Simulation summary

formula; space group; system; theory; remark; calculated band gap [eV]
W2TaMo3; #99; same cell size and shape as Ti2TaMo3; r2SCAN; -; 0.00
CsCoS2; Immm; -3.6% uniaxial strain along [001]; HSE06; doubtful; 0.99